{"compound": "Ca3AgGa3Ge2", "space_group": "P-62m", "method": "r2SCAN", "electrons per atom (filled shells, Ge 4s)": 1.5, "band centre from the Fermi level (filled shells, Ge 4s) [eV]": -8.38, "electrons per atom (filled shells, Ge 4p)": 3.5, "band centre from the Fermi level (filled shells, Ge 4p) [eV]": -2.29}
{"compound": "CeLaS₂F₂", "space_group": "P4mm", "method": "r2SCAN", "electrons per atom (filled shells, Ce 4f)": 1.2, "band centre from the valence band top (filled shells, Ce 4f) [eV]": -0.36, "electrons per atom (filled shells, S 3p)": 4.6, "band centre from the valence band top (filled shells, S 3p) [eV]": -2.84, "electrons per atom (filled shells, F 2p)": 5.5, "band centre from the valence band top (filled shells, F 2p) [eV]": -6.66}
{"compound": "CsPTeO₅", "space_group": "P-1", "method": "r2SCAN", "electrons per atom (filled shells, Cs 5p)": 6.0, "band centre from the valence band top (filled shells, Cs 5p) [eV]": -6.08, "electrons per atom (filled shells, P 3p)": 1.1, "band centre from the valence band top (filled shells, P 3p) [eV]": -4.97, "electrons per atom (filled shells, Te 5s)": 1.5, "band centre from the valence band top (filled shells, Te 5s) [eV]": -8.16}
{"compound": "Zr4MnCu3", "space_group": "P4/mmm", "method": "r2SCAN", "electrons per atom (filled shells, Zr 4d)": 3.2, "band centre from the Fermi level (filled shells, Zr 4d) [eV]": -1.99, "electrons per atom (filled shells, Mn 3d)": 5.6, "band centre from the Fermi level (filled shells, Mn 3d) [eV]": -2.70, "electrons per atom (filled shells, Cu 3d)": 9.6, "band centre from the Fermi level (filled shells, Cu 3d) [eV]": -3.38}
{"compound": "CsIn2Cl3", "space_group": "Pmc21", "method": "r²SCAN+rVV10", "electrons per atom (filled shells, Cs 5p)": 6.0, "band centre from the valence band top (filled shells, Cs 5p) [eV]": -8.20, "electrons per atom (filled shells, In 5s)": 1.7, "band centre from the valence band top (filled shells, In 5s) [eV]": -3.01, "electrons per atom (filled shells, In 5p)": 1.0, "electrons per atom (filled shells, Cl 3p)": 5.5}
{"compound": "SnAuPr", "space_group": "P6₃/mmc", "method": "r2SCAN", "electrons per atom (filled shells, Sn 5p)": 3.2, "band centre from the Fermi level (filled shells, Sn 5p) [eV]": -2.57}
{"compound": "C₂₄H₄₆Cl₂P₂Pt", "space_group": "P-1", "method": "r²SCAN+rVV10", "electrons per atom (filled shells, Pt 5d)": 8.8, "band centre from the valence band top (filled shells, Pt 5d) [eV]": -1.81, "electrons per atom (filled shells, C 2p)": 3.3, "electrons per atom (filled shells, P 3p)": 2.9, "electrons per atom (filled shells, H 1s)": 0.7, "band centre from the valence band top (filled shells, H 1s) [eV]": -4.87}
{"compound": "Ag₃Mg₂P₃O₁₂", "space_group": "C2/c", "method": "r2SCAN", "electrons per atom (filled shells, Ag 4d)": 9.6, "band centre from the valence band top (filled shells, Ag 4d) [eV]": -2.47, "electrons per atom (filled shells, P 3p)": 1.0, "band centre from the valence band top (filled shells, P 3p) [eV]": -5.80, "electrons per atom (filled shells, O 2p)": 5.1, "band centre from the valence band top (filled shells, O 2p) [eV]": -3.60}
{"compound": "C₆H₁₂CoN₈O₈", "space_group": "P-1", "method": "r²SCAN+rVV10", "electrons per atom (filled shells, Co 3d)": 7.2, "band centre from the valence band top (filled shells, Co 3d) [eV]": -1.84, "electrons per atom (filled shells, C 2p)": 2.2, "band centre from the valence band top (filled shells, C 2p) [eV]": -5.47, "electrons per atom (filled shells, O 2p)": 4.7, "band centre from the valence band top (filled shells, O 2p) [eV]": -4.78}
{"compound": "MnMgLi₂F₆", "space_group": "R3", "method": "r²SCAN+U", "electrons per atom (filled shells, Mn 3d)": 5.1, "band centre from the valence band top (filled shells, Mn 3d) [eV]": -1.56, "electrons per atom (filled shells, F 2p)": 5.8, "band centre from the valence band top (filled shells, F 2p) [eV]": -4.13}
{"compound": "Rh₂SrSb₂", "space_group": "C2/m", "method": "r2SCAN", "electrons per atom (filled shells, Rh 4d)": 8.6, "band centre from the Fermi level (filled shells, Rh 4d) [eV]": -2.45, "electrons per atom (filled shells, Sb 5s)": 1.6, "band centre from the Fermi level (filled shells, Sb 5s) [eV]": -9.97, "electrons per atom (filled shells, Sb 5p)": 3.5, "band centre from the Fermi level (filled shells, Sb 5p) [eV]": -3.64}
{"compound": "Rh₅Hf₄Ca", "space_group": "P4/mmm", "method": "r2SCAN", "electrons per atom (filled shells, Hf 5d)": 2.8, "band centre from the Fermi level (filled shells, Hf 5d) [eV]": -3.31, "electrons per atom (filled shells, Rh 4d)": 8.4, "band centre from the Fermi level (filled shells, Rh 4d) [eV]": -3.14}
{"compound": "Nb₂TiBa₃O₉", "space_group": "P-3m1", "method": "r²SCAN+U", "electrons per atom (filled shells, O 2p)": 5.0, "band centre from the Fermi level (filled shells, O 2p) [eV]": -5.32}
{"compound": "Pd₂EuSi₂", "space_group": "I4/mmm", "method": "r2SCAN", "electrons per atom (filled shells, Si 3p)": 2.8, "band centre from the Fermi level (filled shells, Si 3p) [eV]": -3.37}
{"compound": "Dy2RhSi3", "space_group": "P63/mmc", "method": "r2SCAN", "electrons per atom (filled shells, Dy 5d)": 2.2, "band centre from the Fermi level (filled shells, Dy 5d) [eV]": -2.76, "electrons per atom (filled shells, Rh 4d)": 8.4, "band centre from the Fermi level (filled shells, Rh 4d) [eV]": -2.80, "electrons per atom (filled shells, Si 3p)": 2.9, "band centre from the Fermi level (filled shells, Si 3p) [eV]": -3.53}
{"compound": "RuNi₃La₄Si₄", "space_group": "P-4m2", "method": "r2SCAN", "electrons per atom (filled shells, Ru 4d)": 7.4, "band centre from the Fermi level (filled shells, Ru 4d) [eV]": -2.88, "electrons per atom (filled shells, Si 3p)": 2.9, "band centre from the Fermi level (filled shells, Si 3p) [eV]": -3.07}
{"compound": "Ag5VO4F2", "space_group": "Amm2", "method": "r2SCAN", "electrons per atom (filled shells, Ag 4d)": 9.9, "band centre from the valence band top (filled shells, Ag 4d) [eV]": -2.16, "electrons per atom (filled shells, V 3d)": 3.0, "band centre from the valence band top (filled shells, V 3d) [eV]": -4.22, "electrons per atom (filled shells, O 2p)": 4.9, "band centre from the valence band top (filled shells, O 2p) [eV]": -3.71}
{"compound": "NbKOBr₂Cl₂", "space_group": "C2", "method": "r²SCAN+rVV10", "electrons per atom (filled shells, K 3p)": 6.0, "band centre from the valence band top (filled shells, K 3p) [eV]": -11.75, "electrons per atom (filled shells, Nb 4d)": 2.9, "band centre from the valence band top (filled shells, Nb 4d) [eV]": -3.23, "electrons per atom (filled shells, O 2p)": 4.7, "band centre from the valence band top (filled shells, O 2p) [eV]": -3.19}
{"compound": "La2Pd2Au", "space_group": "P4/mbm", "method": "r2SCAN", "electrons per atom (filled shells, La 5d)": 2.1, "band centre from the Fermi level (filled shells, La 5d) [eV]": -2.48, "electrons per atom (filled shells, La 4f)": 0.2, "band centre from the Fermi level (filled shells, La 4f) [eV]": -2.48, "electrons per atom (filled shells, Pd 4d)": 9.2, "band centre from the Fermi level (filled shells, Pd 4d) [eV]": -3.38}
{"compound": "Al₂NiZr₃N", "space_group": "Fd-3m", "method": "r2SCAN", "electrons per atom (filled shells, N 2p)": 4.0, "band centre from the Fermi level (filled shells, N 2p) [eV]": -4.87}
{"compound": "Pd₉NiV₂", "space_group": "P4/mmm", "method": "r2SCAN", "electrons per atom (filled shells, V 3d)": 3.7, "band centre from the Fermi level (filled shells, V 3d) [eV]": -2.05, "electrons per atom (filled shells, Ni 3d)": 8.6, "band centre from the Fermi level (filled shells, Ni 3d) [eV]": -2.19, "electrons per atom (filled shells, Pd 4d)": 9.3, "band centre from the Fermi level (filled shells, Pd 4d) [eV]": -3.02}
{"compound": "sillenite-type VBi₁₂O₂₀", "method": "r²SCAN+U", "electrons per atom (filled shells, Bi 6s)": 1.7, "band centre from the Fermi level (filled shells, Bi 6s) [eV]": -11.24, "electrons per atom (filled shells, Bi 6p)": 1.4, "band centre from the Fermi level (filled shells, Bi 6p) [eV]": -6.28, "electrons per atom (filled shells, V 3d)": 2.9, "band centre from the Fermi level (filled shells, V 3d) [eV]": -6.34}
{"compound": "Nb2CuZn", "space_group": "P4/mmm", "method": "r2SCAN", "electrons per atom (filled shells, Nb 4d)": 4.6, "band centre from the Fermi level (filled shells, Nb 4d) [eV]": -1.98, "electrons per atom (filled shells, Cu 3d)": 9.6, "band centre from the Fermi level (filled shells, Cu 3d) [eV]": -3.25, "electrons per atom (filled shells, Zn 3d)": 9.9, "band centre from the Fermi level (filled shells, Zn 3d) [eV]": -7.25}
{"compound": "AlRuLa₄", "space_group": "C2/c", "method": "r2SCAN", "electrons per atom (filled shells, Al 3p)": 2.1, "band centre from the Fermi level (filled shells, Al 3p) [eV]": -1.21}